We ran PBEsol on Si diffusion along the Σ7 (321)[-111] symmetric tilt grain boundary in bcc Mo (remark: the same calculation in r2SCAN missed its lab check) and found that its segregation energy from the energetically most favorable site in bulk molybdenum (negative if exothermic) is -0.92 eV.